Calculated properties

oxygen vacancy (V_O) close to the interface between amorphous Al$_{2}$O$_{3}$ and amorphous In$_{3}$GaZn$_{2}$O$_{8}$, site with 2 In and 2 Zn neighbors in amorphous In$_{3}$GaZn$_{2}$O$_{8}$, 5.2 Å away from interface 2 by HISS (remark: one site in one model; a metastable level in HSE06; the glass itself may hold the carrier; the same calculation in HSE06 missed its lab check) => transition level above valence band of amorphous In3GaZn2O8 (+1/0) 2.41 eV
V_O–2H complex near the interface of a-HfO$_{2}$ on a-In$_{3}$GaZn$_{2}$O$_{8}$, z = 0.5 Å into amorphous In$_{3}$GaZn$_{2}$O$_{8}$, with z = 0 at interface 2 by TASK (remark: one site in one model; the glass itself may hold the carrier; the passivant doesn't stay bonded at the defect; the defect moves or rebonds away from this site; its depth differs with its charge; the same calculation in HSE06 missed its lab check) => transition level above valence band of amorphous In3GaZn2O8 (+4/+2) 1.52 eV